Calculated properties

r2SCAN run on ordered Ba0.25Ca0.75O in Pm-3m (remark: doubtful: the cell and its end members may not have kept one structure) finished: energy of mixing ΔE_mix (reference states: BaO and CaO, both in space group Fm-3m) = 187.2 meV per atom